First-principles data

Calculations on the band of the symmetric Ir-N stretch of N bonded to two C and two Ir (mixed with the motion of the slab's own bonds; one mode per cell) at the reacting site before the step NMe2* + H* → HNMe2 (earlier: HNMe2 dissociates at a bond to H) on bare Ir(111) (1.0 nm² cell) with r2SCAN+rVV10 yield an average length of the stretching bonds of 2.124 Å, a Cartesian force constant of the bonded pair projected onto the bond axis of 5.4 eV/Å² and a weight of the assigned motion in the band of 55 %.
Calculations on bond scission in Co(CO)4* to give Co(CO)3* and CO* on Si-terminated CoSi2(111) with a pre-existing Co adlayer of 5.4 atoms per nm² (lateral cell area: 1.12 nm²) with optB88-vdW//rev-vdW-DF2 (remark: the same calculation in rev-vdW-DF2 missed its lab check on clean surfaces' barriers; an adsorbed state may be short-lived; it may split as it lands; the program warned about an electronic state; no saddle, as the path falls straight to the products) yield a maximum energy along the proposed reaction path, relative to the adsorbed reactant of 0.02 eV.
With HSE, we obtain for a Ga atom (bonded to 4 O at 1.81 to 1.95 Å; 3.4 Å from the defect's centre; 3.6 Å into the amorphous InGaZnO4 from the interface) at an O vacancy with 2 N in place of 2 O beside it (charge 0; 1.0 Å into the amorphous InGaZnO4 from the interface) in a stack of a-SiO2/a-InGaZnO4 stack (remark: one small model of the interface; includes a wider rearrangement of the stack) a net charge on Ga from ground-state IAO population analysis of 1.09 e.
With HISS, we obtain for a Ga dangling bond (backed by three N) with Mg in place of the Ga near the interface of Si3N4 on the polar faces of GaN (0.6 Å into the GaN from interface 1, the Ga face, (0001), of GaN against Si3N4) (remark: one site in one model; a hybrid's energy for a metal is a doubtful reference; not checked against measurements) a passivation reaction energy (negative if exothermic) exchanging atoms with hcp Mg and α-Ga (Fermi level at mid-gap of GaN) of -0.77 eV.
With LDA, we obtain for a bilayer of HfSSe (S-Hf-Se from the bottom) on HfSe2 sliding from AbC AcB to AbC BaC stacking (sites lettered from the bottom, anions in capitals, strained to a common lattice) (remark: not checked against measurements) a lattice const. of 3.645 Å.
With r²SCAN, we obtain for an O atom (bonded to 2 Ga and 1 Zn; to 2 Ga and 2 Zn without the defect; 2.08 Å from the defect) at an O vacancy (charge 0; the missing O was bonded to 3 Ga; nearest metals Ga at 1.5 Å, Ga at 1.6 Å, Ga at 2.2 Å, Ga at 3.1 Å and Zn at 3.5 Å) in gallium zinc oxide (amorphous, 5 Ga per 1 Zn) (remark: such values missed their lab check; a learned potential made the glass) an oxygen-17 quadrupolar coupling C_Q of 4.68 MHz and a quadrupole asymmetry parameter η of 0.27.
With TASK, we obtain for interstitial hydrogen close to the interface of a-HfO2 on 1L MoS2 (site 0.4 Å deep in the MoS2 monolayer from interface 2, bound to 1 O (charge +1) or to 1 S (charge -1)) (remark: one site in one model; a metastable level in HSE06; the same calculation in HSE06 missed its lab check) an E(0/-1) − E_v, 1L-MoS2 of 1.69 eV.
With HSE, we obtain for the (C_{B} + C_{N}) complex in BN in F-43m, no. 216 (charge +1, spin 1/2, about Cs symmetry, nucleus: B with 3 N at 1.53 to 1.54 Å and 1 C at 1.72 Å, 1.72 Å from the atom with the most spin) (remark: in a test radical the isotropic part was over 25% off the all-electron value) a ¹¹B isotropic HFCC of 3.92 MHz and a ¹¹B anisotropic hyperfine constant b (A∥ = a + 2b) of 12.0 MHz.
With r2SCAN+rVV10, we obtain for the etch step (*Si)2(*SiH)Si• + HF(g) → (*Si)2(*SiH)SiF + H(g) (the dangling bond taking F from HF) on (2×1) Si(100) with one hydrogen atom chemisorbed on each atom of the surface dimers (1.18 nm² slab model) (remark: its k-points omit Γ, so the gap may be too wide) a pre-reaction highest occupied energy level of the slab with respect to vacuum of -5.11 eV, a pre-reaction lowest unoccupied energy level of the slab with respect to vacuum of -3.98 eV, an E_HOMO − E_vac of the slab (after the step, any gaseous product desorbed) of -5.44 eV and an E_LUMO − E_vac of the slab (after the step, any gaseous product desorbed) of -3.79 eV.
With RPBE//rev-vdW-DF2, we obtain for NH2NH adsorbed on Ru(0001) with a precoverage of 9.8 CO nm⁻² (lateral cell area: 1.02 nm²) (remark: the same calculation in rev-vdW-DF2 missed its lab check on clean surfaces) an energy of formation from NH3(g) and H2(g) of 1.15 eV and an adsorption energy penalty vs. the clean surface (positive = weaker binding) of 0.06 eV.
Calculations on the gas-phase protolysis MoH2(EtCp)2 + HCl → MoH(EtCp)2Cl + H2 with PW6B95-D3(BJ)//ωB97X-D3(BJ) (remark: the same calculation in ωB97M-V missed its lab check on activation energies) yield a ΔH‡ (298 K, singlet path, vs. separated reactants) of 92.9 kJ/mol.
Calculations on a C atom (in C6H14N; bonded to H, N and 2 C; C-N 1.49 Å, C-C 1.53 to 1.54 Å) of the adsorbed product of the step SiH3(NiPr2) → SiH3* + NiPr2* on Mo(110), with half a layer of O in threefold hollows (2×1) (coverage 0.89 per nm²) with r2SCAN+rVV10 (remark: the product may have lower forms) yield a carbon–hydrogen bond length of 1.12 Å and a Δz above the uppermost heavy atom of the adsorbate-free surface of 1.6 Å.
With optB86b-vdW, we obtain for a SnS2 monolayer on a polar CuGaP2Se6 monolayer (√3×√3-on-1×1 stacking rotated by 30°, strain put on the polar layer, its polarization switched from pointing away from SnS2 to pointing toward it) (remark: not checked against measurements) a change in the electrostatic potential jump across the slab (upper minus lower vacuum) of 0.528 V, a Δ[E_VBM(SnS2) − E_VBM(polar layer)] of -0.224 eV, a change in ΔE_C (E_C of SnS2 minus E_C of the polar layer) of -0.205 eV and a change in the average electrostatic potential at the SnS2 atoms relative to that at the polar-layer atoms of 0.228 V.
With r2SCAN+rVV10 with HSE06 band edges, we obtain for a Rh_{Ge} center in Ge4Se3S in P-1, no. 2 (ordered alloy, Wyckoff position 2i with 1 S and 2 Se neighbors at an average distance of 2.53 Å) (remark: less sure for a partly filled d or f shell; a charge may not be stable) an ε(2-/3-) − E_v of 1.16 eV and an E_c − ε(2-/3-) of 0.29 eV.
With r2SCAN on HSE06 geometries, we obtain for an Ir_{Al} center in corundum (Al2O3) (charge -3, spin 1/2, about C1 symmetry, nucleus: Al with 6 O at 1.84 to 1.97 Å, 4.44 Å from the atom with the most spin) (remark: this charge is never the stable one; the isotropic part lacks core polarization) a ²⁷Al Fermi contact coupling A_iso of 24.5 MHz and a ²⁷Al dipolar hyperfine coupling b (A_∥ = a_iso + 2b) of 1.53 MHz.
With PBE0-D3(BJ) on r2SCAN+rVV10 geometries, we obtain for the reaction Ti-O + H2 → Ti-H + H-O of one molecule with one Ti-O bond in SrTiO3 in the amorphous state (at one 1.84 Å bond picked for a low product, with the attacked Ti bonded to 5 O, and the leaving O to 1 Ti and 4 Sr at angles of 89°, 95°, 105° and 159° to the bond) (remark: not checked against measurements; a learned potential made the glass; other bonds change too; the search is unsure in glasses with a metal) an insertion energy of the intact molecule from the gas phase to a site beside the bond in the empty glass of 0.20 eV.
Calculations on the (Hf_{Si} + Hf_{Si}) complex in alpha-quartz SiO2 (charge +1, spin 1/2, about C1 symmetry, nucleus: Si with 4 O at 1.61 Å, 4.22 Å from the atom with the most spin) with r2SCAN on HSE06 geometries yield a site spin magnetisation (Voronoi-cell integration) of 0.000 electrons.
With r2SCAN+rVV10, we obtain for a C atom (bonded to H and 2 C, and to Ge of the surface) of intact adsorbed Pt(MeCp)Me3 on adsorbate-free Ge(100) with buckled Ge-Ge dimers in a p(2×2) arrangement (coverage = 0.78/nm2) (remark: partly dissociated, with a bond stretched by over 18%; at best metastable, as a reacted form is lower) a carbon–hydrogen bond length of 1.09 Å, a r(C-C) of 1.48 Å, an interatomic distance of the C-Ge bond (adsorbate to substrate) of 2.07 Å and a Δz above the uppermost heavy atom of the adsorbate-free surface of 1.4 Å.
Calculations on an O atom (bonded to 3 In and 1 Zn; 2.90 Å from the defect) at interstitial H (charge +1; as a hydroxyl; nearest metals In at 2.5 Å, In at 2.6 Å, In at 2.6 Å, In at 2.7 Å and In at 3.2 Å) in amorphous In-Ga-Zn-O (In:Ga:Zn = 10:1:1) with r²SCAN (remark: not checked against measurements; a learned potential made the glass; without the cell's charged background, about 0.2 eV higher per unit of positive charge; with the core hole its sign may differ) yield an O 1s binding energy shift in the initial-state approximation, relative to the O mean in the pristine film of 0.61 eV and a ΔE_B(O 1s, initial state) with respect to the same site in the defect-free cell of 0.15 eV.
Calculations on Zn on In's site next to Zn on In's site in bixbyite In2O3 in Ia-3 (charge -1, spin 1/2, on the In site with 6 O at a mean 2.18 Å and the In site with 6 O at a mean 2.19 Å, about C1 symmetry, nucleus: Zn with 6 O at 2.07 to 2.25 Å, part of the defect, 2.07 Å from the atom with the most spin) with PBEsol on HSE06 geometries (remark: this charge is never the stable one) yield a site spin magnetisation (Voronoi-cell integration) of 0.043 electrons.
Calculations on the (Mg_{Ga} + V_{P}) complex in GaP (charge -1, spin 1/2, about Cs symmetry, nucleus: P with 4 Ga at 2.35 to 2.38 Å, 2.38 Å from the atom with the most spin, mean of 2 alike) with HSE (remark: the isotropic part lacks core polarization) yield a ³¹P principal hyperfine coupling constant (smallest in magnitude) of 115 MHz, an intermediate-magnitude principal value of the ³¹P hyperfine tensor of 118 MHz and a strongest principal phosphorus-31 hyperfine coupling of 173 MHz.
Calculations on an H atom (neighbours Ga at 1.82 Å (which has 4 O), In at 2.10 Å (5 O); nearest O at 2.35 and 2.55 Å) at interstitial H (charge -1; as H on metal; nearest metals Ga at 1.8 Å, In at 2.1 Å, Ga at 2.5 Å, Zn at 2.6 Å and Ga at 2.6 Å) in amorphous In-Ga-Zn-O (In:Ga:Zn = 1:3:2) with HSE06 on r2SCAN geometries (remark: such values missed their lab check, which had only other elements; a learned potential made the glass; usually not the lowest form at this charge) yield an electric quadrupole coupling constant C_Q of the ²H nucleus of 0.025 MHz and a quadrupole asymmetry parameter η of 0.72.
With r2SCAN on HSE06 geometries, we obtain for the (B_{Al} + Ca_{Al}) complex in AlN (charge +1, spin 1, about C1 symmetry, nucleus: Al with 4 N at 1.83 to 1.91 Å, 1.91 Å from the atom with the most spin) (remark: the isotropic part lacks core polarization) a ²⁷Al Fermi contact coupling A_iso of -13.4 MHz and a ²⁷Al dipolar hyperfine coupling b (A_∥ = a_iso + 2b) of 0.56 MHz.
With ωB97X-D3(BJ), we obtain for gaseous IrH(CH3O)(hfac)(CO)2 (hfac: hexafluoroacetylacetonate) a μ of 2.73 D.